{"compound": "Al4 Ga4 Se7 Te1", "space_group": "P3m1", "system": "uniaxial [11-20] strain of -1%", "method": "rVV10", "calculated band gap [eV]": 0.60}
{"compound": "Cr1 V4", "space_group": "R-3m", "system": "applied [11-20]–[0001] shear of +2.25%", "method": "DFT (LDA)", "calculated band gap [eV]": 0.00}
{"compound": "Al1 S4 W1", "space_group": "Cmmm", "system": "applied [100]–[001] shear of +1.8%", "method": "optB88-vdW", "calculated band gap [eV]": 0.00}
{"compound": "Cd1 K2 Se4 Si1", "space_group": "I-42m", "method": "DD-RSH-CAM", "calculated band gap [eV]": 4.02}
{"compound": "B1 In1 N1 P1", "space_group": "R3m", "system": "P = 10 GPa", "method": "mBJ", "calculated band gap [eV]": 1.16}
{"compound": "Al3 La1 Ni1", "space_group": "I-4m2", "method": "AM05", "calculated band gap [eV]": 0.00}
{"compound": "CrIn2SbO8", "space_group": "Cmmm", "system": "on the lattice of MoIn2SbO8", "method": "M06-SX", "calculated band gap [eV]": 1.57}
{"compound": "3R-NbSe2", "space_group": "R3m", "method": "HSEsol", "calculated band gap [eV]": 0.00, "measured": "NbSe2 (2H, P63/mmc): band gap 0 eV (a metal, no gap)"}
{"compound": "Br4 Cs1 K2 Rb1", "space_group": "P2/m", "system": "at the lattice parameters of CsRbK2Cl4", "method": "DSH", "calculated band gap [eV]": 7.79}
{"compound": "As1 Ba2 Ga2 P1 Rh4", "space_group": "Amm2", "method": "DFT-HSE06", "calculated band gap [eV]": 0.00}
{"compound": "Cd2 S3 Se1 Zn2", "space_group": "P1", "method": "DD-r2SCANH", "calculated band gap [eV]": 2.61}
{"compound": "CsGaH4", "space_group": "F-43m", "method": "SCAN0", "calculated band gap [eV]": 6.70}
{"compound": "Cl6 In1 Sc1 Tl2", "space_group": "R3", "system": "uniaxial [1-100] strain of -1.5%", "method": "DFT (LDA)", "calculated band gap [eV]": 2.50}
{"compound": "Al1 Cu1 Hf2", "space_group": "Amm2", "method": "DFT-HSE06", "calculated band gap [eV]": 0.00}
{"compound": "Co1 Cs1 Se2", "space_group": "C2/m", "method": "DD-RSH-CAM", "calculated band gap [eV]": 1.95}
{"compound": "S2 Se1 Zn3", "space_group": "I-4m2", "system": "-1.5% (100) biaxial strain", "method": "r2SCAN0", "calculated band gap [eV]": 3.96}
{"compound": "As2 Co4 P2 S3 Se1", "space_group": "P1", "method": "GW (G₀W₀@HSE06)", "calculated band gap [eV]": 2.25}
{"compound": "Pd2Cu3In", "space_group": "P-62m", "method": "rSCAN", "calculated band gap [eV]": 0.00}
{"compound": "La2RhGe", "space_group": "Amm2", "method": "PBEsol+DMFT", "calculated band gap [eV]": 0.00}
{"compound": "KICl2", "space_group": "C2/c", "method": "r2SCAN+D4", "calculated band gap [eV]": 2.57}
{"compound": "AgAuIn2", "space_group": "P-3m1", "system": "on the lattice of PdAuIn2", "method": "rSCAN", "calculated band gap [eV]": 0.00}
{"compound": "rhombohedral graphite (C)", "space_group": "R-3m", "system": "+3.38% shear strain between [1-100] and [11-20]", "method": "rVV10", "calculated band gap [eV]": 0.00, "measured": "unstrained C (diamond, Fd-3m): band gap 5.45 eV"}
{"compound": "Cd1 F6 Tl2 Zn1", "space_group": "P4/mmm", "system": "+1.2% (001) biaxial strain", "method": "DD-RSH-CAM+SOC", "calculated band gap [eV]": 6.42}
{"compound": "ordered CuS0.5Te0.5", "space_group": "P-4m2", "method": "DFT (LDA)", "calculated band gap [eV]": 0.00}
{"compound": "Au4 La1 Pd1", "space_group": "F-43m", "method": "HISS", "calculated band gap [eV]": 0.00}
{"compound": "Ag3 F1 Po1", "space_group": "Pm-3m", "method": "HISS", "calculated band gap [eV]": 0.00}
{"compound": "Mo1 S3 Se1 Ti1", "space_group": "P3m1", "system": "uniaxial [11-20] strain of +2.25%", "method": "GFN1-xTB (tight binding)", "remark": "doubtful: it relaxed to a cell whose proportions differ from the given one's by over 8%", "calculated band gap [eV]": 0.00}
{"compound": "C3 Si2 W1", "space_group": "P3m1", "method": "MS2", "calculated band gap [eV]": 0.00}
{"compound": "α-VIr", "system": "uniaxial [100] strain of -0.5%", "method": "revTPSS", "calculated band gap [eV]": 0.00}
{"compound": "Cr1 Nb6", "space_group": "C2/m", "system": "uniaxial [100] strain of +1%", "method": "DFT-PBEsol", "calculated band gap [eV]": 0.00}
{"compound": "As1 P1 Ta1 V1", "space_group": "Imm2", "method": "HISS", "calculated band gap [eV]": 0.00}
{"compound": "Ag1 Cu1 Hg1 Si1 Te4", "space_group": "I-4", "method": "mBJ", "calculated band gap [eV]": 0.46}